DFT-PBEsol gives InGaAsSb (space group R3m) an a-axis length of 4.308 Å and a length of lattice vector c of 21.34 Å.

DFT-PBE predicts that calcium-site bismuth in orthorhombic CaF₂ (1/8 substitution) has an a-axis length of 6.161 Å, a lattice parameter b of 3.786 Å, a length of lattice vector c of 7.092 Å, a mean distance between the dopant and its 7 nearest neighbours of 2.570 Å and a volume change per atom of 6.448 %.